Within DFT-HSE06, Na5CuO2S (space group #123) is found to have a calculated band gap E_g of 3.17 eV.